Within DFT-r2SCAN, RbK2VO4 (space group I-42m) is found to have an average net Bader charge per Rb atom of 0.87 e, an average net Bader charge per K atom of 0.85 e, an average net Bader charge per V atom of 2.22 e and an average net Bader charge per O atom of -1.20 e.